HgCd2ZnO4 in P3m1 was studied in SevenNet-0 (machine-learned potential), where its volume equals 16 Å³ per atom.

Within HSE06@PBE, the (11-20) surface of GeSi3 in R3m (7.8 Å film, hydrogen-capped) is found to have a computed smallest direct gap of 1.842 eV.

Within DFT (r2SCAN), the Fe4B3(001) surface in C2/c (7.5 Å film) (remark: doubtful: it includes the strain energy of another functional's geometry) is found to have a surface energy of 3.3 J/m².

Within PET-OMAD-S (machine-learned potential), a neutral V_{Ta} center (site 1 of 2) in Ta3NbC4 in R-3m (32-atom cell, from the pure elements) is found to have a defect formation energy of 4.5 eV.

the PbGeSi4(11-20) surface in P3m1 (8.1 Å film) was studied in DFT (PBE), where its electron affinity equals 4.6 eV.

Within DFT (PBEsol), A15 Zr3Au in Pm-3n is found to have a lattice constant a of 5.448 Å. In the lab, it shows a = 5.482 Å (A15).

Within DFT (r2SCAN), the ScAlN2(11-20) surface in P3m1 (10.0 Å film) is found to have a computed smallest direct gap of 2.630 eV.

A neutral Ga vacancy in InGaPAs in R3m (28-atom cell) was studied in DFT (PBEsol) (remark: doubtful), where its net spin moment of the cell equals 0.009 μB and its largest spin moment on one atom equals 0.002 μB.

Within PBE+D3, the γ-copper monobromide(110) surface in F-43m (12.1 Å film) is found to have a computed band gap of 1.2 eV. When bulk CuBr (zincblende, F-43m) is measured, the band gap is 2.98 eV.

Within AM05, a neutral Cu_{i} center in Hf3S4Se2 in P-3m1 (36-atom cell, from the pure elements) (remark: doubtful: it includes the strain energy of another functional's geometry) is found to have a defect formation energy of 0.5 eV.

the body-centered cubic vanadium metal(110) surface (16.7 Å film) was studied in vdW-DF-C09, where its surface energy equals 3.0 J/m². In experiments on V (bcc, Im-3m), the mean surface energy is 2.5 J/m².

The (11-20) surface of CSi7 in P3m1 (3.6 Å film) was studied in DFT (PBEsol), where its mean distance to the nearest neighbour equals 2.105 Å, its distance between the film's outermost nuclei equals 2.503 Å and its shortest distance between two atoms equals 1.806 Å.

Within DFT (PBEsol), the PdNiGe2(100) surface in Pmn2_1 (3.5 Å film) is found to have a work function of 4.9 eV.

Within DFT (PBE), a neutral V_{Ge} center (site 1 of 2) in HfZrGe2O8 in I-4 (24-atom cell) is found to have a mean outward shift of the defect site's first shell of neighbours of 0.190 Å and a largest shift of a host atom of 0.203 Å.

The (110) surface of SnGe in F-43m (6.6 Å film, hydrogen-capped) was studied in PW91, where its ionization potential equals 4.7 eV.

the GeSnC2(11-20) surface in R3m (5.1 Å film) was studied in DFT (PBE), where its density of states within about 0.2 eV of the Fermi level equals 0.279 states/eV per atom.